First-principles data

r2SCAN gives AsTeZr [Immm] a calculated energy gap of 0.00 eV.
r2SCAN+rVV10 predicts that Al2Na2O12P2S [Cc] has a calculated energy gap of 5.99 eV.